First-principles data

compound  case  method  remark  χ (bulk CBM, P⁺ surface) [eV]  bulk-based EA of the negatively polarized surface [eV]
polar o-phase (Pca21) ZrO₂ (101) film with 8 layers of metal ions and vacuum on both sides  polar c axis, 1×2 supercell, 1 OH⁻ adsorbed on the positive surface and as many H⁺ on the negative surface per 74 Å² cell  r2SCAN+rVV10  not checked against measurements; sensitive to the arrangement of H; the k-mesh can miss a band edge  1.71  2.54